Calculated properties

| Formula | Method | Remark | Refractive index at 1550 nm |
|---|---|---|---|
| AgSiTeSe glass (atomic ratio Ag:Si:Te:Se = 15:21:56:8) | r2SCAN with HSE06's shift | a learned potential made the glass | 3.965 |